Calculated properties

Formula; Symmetry; Case; Method; Remark; Surface energy per unit area [J m⁻²]; experiment
anti-CdCl2-type Cs2O; R-3m; (11-20) surface, 10.3 Å thick film; BLYP; -; 0.21; -
Pt2GeSi; Pmn2_1; (100) surface, 5.5 Å thick film; CHGNet 0.3.0 (machine-learned potential); -; 0.71; -
MnGaGe; P4/nmm; (100) surface, 7.9 Å thick film; DFT-r2SCAN; doubtful: it includes the strain energy of another functional's geometry; 1.06; -
PtPdSi2; Pmn2_1; (100) surface, 7.1 Å thick film; DFT-PBE; doubtful: it includes the strain energy of another functional's geometry; 1.58; -
Y4AgHg2In; R-3m; (11-20) surface, 5.2 Å thick film; r²SCAN+rVV10; doubtful: it includes the strain energy of another functional's geometry; 1.18; -
GaHg; P2_13; (001) surface, 11.4 Å thick film; DFT-PBEsol; doubtful: it includes the strain energy of another functional's geometry; 0.23; -
RuIrO4; P-42_1m; (100) surface, 6.7 Å thick film; DFT-PBEsol; -; 2.03; -
t-HfO2; -; (100) surface, 8.9 Å thick film; vdW-DF-cx; doubtful: it includes the strain energy of another functional's geometry; 1.90; -
Hf3CN2; C2/m; (100) surface, 9.7 Å film; PET-OMAD-S (machine-learned potential); -; 3.56; -
Ag3Cd; P6_3/mmc; (0001) surface, 9.5 Å thick film; DFT-PBE; doubtful: it includes the strain energy of another functional's geometry; 0.67; -
Cu; -; (001) surface, 19.6 Å thick film; DFT-PBEsol; -; 1.84; Cu (Fm-3m): mean surface energy 1.67 J/m² (solid-vapour, used for boundary data at 1065 C)
WMoC; I-4m2; (100) surface, 6.5 Å film; PET-MAD-S 1.6 (machine-learned potential); -; 2.36; -
CdHg2S3; P3m1; (11-20) surface, 8.5 Å thick film; PET-OMAD-S+D3(BJ) (machine-learned potential); -; 0.51; -
Hf4TiN5; I4/mmm; (110) surface, 8.9 Å film; PET-MAD-S 1.6 (machine-learned potential); -; 1.39; -
CoNiSi4; C2/m; (001) surface, 12.8 Å film; WC; doubtful: it includes the strain energy of another functional's geometry; 2.07; -
LiCuO; I4/mmm; (100) surface, 8.5 Å thick film; DFT-PBEsol; doubtful: it includes the strain energy of another functional's geometry; 2.47; -
W4Re; R-3m; (0001) surface, 13.6 Å thick film; DFT (LDA); doubtful: it includes the strain energy of another functional's geometry; 3.89; -
CsCl-type RuSi; Pm-3m; (110) surface, 6.1 Å thick film; DFT-r2SCAN; -; 1.78; -
phi-AgIn2; -; (101) surface, 4.3 Å thick film; PET-MAD-S 1.6 (machine-learned potential); -; 0.61; -
PtNiAl3; P3m1; (11-20) surface, 6.2 Å film; MACE-MPA-0 (machine-learned potential); -; 1.38; -
wurtzite MgTe; P6_3mc; (10-10) surface, 15.8 Å thick film; DFT (LDA); -; 0.39; -
NbN; I41md; (110) surface, 5.1 Å film; DFT-PBE; -; 2.72; -
Ga4AlP5; R3m; (11-20) surface, 5.8 Å thick film; DFT-PBEsol; -; 0.95; -
beta-Mn2V2O7; -; (010) surface, 12.8 Å thick film; DFT-r2SCAN; -; 0.76; -